Calculated properties

Crystal; Space group; Case; measured; Method; Lattice thermal conductivity (LTC) along the highest-LTC direction, HSE06-BTE, 300 K [W/m·K]; Average isotopically pure lattice thermal conductivity at 300 K (BTE, HSE06) [W/m·K]; Four-phonon scattering fraction for heat-carrying phonons at 300 K (BTE, HSE06) [%]; κ-weighted median phonon MFP (HSE06, BTE, 300 K) [nm]; 300 K lattice thermal conductivity (LTC) along a from the Peierls–Boltzmann equation using HSE06 [W/m·K]; Lattice contribution to the thermal conductivity along b at 300 K (Boltzmann transport, HSE06 hybrid functional) [W/m·K]
SrPbO2; P21/m; temperature: 300; -; HSE06+D3; 8.18; 4.54; 5.0; 22.6; 3.99; 8.18
cubic ordered Ge0.125Si0.875; P-43m, No. 215; temperature: 300; -; HSE06; 70.88; 78.97; 5.0; 362.6; 70.88; 70.88
monoclinic HfO2; P21/c, No. 14; temperature: 300; thermal conductivity 1.67 W/(m K) (monoclinic, 311 K); HSE06; 13.19; 12.18; 4.0; 38.4; 12.41; 13.19
tetragonal AgCd2InSe4; I-42m, No. 121; temperature: 300; -; HSE06; 3.11; 3.07; 30.6; 131.7; 3.02; 3.02